DFT results

[DFT-r2SCAN] low-density amorphous InGaZnO4 (5.53 g/cm³), Zn atom (bonded to 4 O; 4.00 Å from the defect) at an O vacancy (charge 0; the missing O was bonded to 1 In, 1 Ga and 1 Zn; nearest metals Zn at 1.4 Å, Ga at 1.7 Å, In at 1.9 Å, Zn at 2.8 Å and Zn at 3.4 Å) (remark: not checked against measurements; a learned potential made the glass; with the core hole its sign may differ): initial-state Zn 1s binding-energy shift (relative to its element's mean in the defect-free film) = 0.09 eV, initial-state Zn 1s binding-energy shift (relative to the same atom without the defect) = -0.13 eV